Calculated properties

compound, space group, case, method, remark, isotropic ⁶⁹Ga hyperfine coupling a [MHz], axial ⁶⁹Ga hyperfine coupling b (A∥ = a + 2b) [MHz]
zinc-blende GaAs, F-43m, "Ga on As's site next to N on As's site, charge 0, spin 1, about Cs symmetry, nucleus: Ga with 3 As at 2.46 to 2.47 Å and 1 Ga at 2.48 Å, 2.48 Å from the atom with the most spin", r2SCAN on HSE06 geometries, the ground state is unsure; the isotropic part lacks core polarization; in a test radical the isotropic part was over 25% off the all-electron value, 86.5, 10.9
wurtzite gallium(III) nitride, P6_3mc, "Mg–Fe defect pair (Mg_Ga–Fe_Ga), charge -1, spin 5/2, about Cs symmetry, nucleus: Ga with 4 N at 1.91 to 1.96 Å, 3.21 Å from the atom with the most spin, mean of 2 alike", DD-PBE0 on HSE06 geometries, the isotropic part lacks core polarization, 7.30, 0.91